Li4Mn2AgAs3 (Imm2, No. 44)
functional: HSE06
volume per atom: 17.4 A^3/atom

Zn3MnTe4 (P-43m)
functional: r2SCAN+rVV10
maximum on-site magnetic moment: 4.34 μ_B
saturation magnetisation μ_0M_s: 0.00 T
energy by which FM order is favored over the best competing order: -13 meV per magnetic atom

Na3CuSe2 (P42/mcm, No. 132)
functional: r2SCAN+rVV10
crystallographic density D_x: 3.28 g/cc
cohesive energy E_c: 3.08 eV atom⁻¹

Rb3NaO (P63/mmc)
functional: r2SCAN
formation energy per atom: -0.64 eV atom⁻¹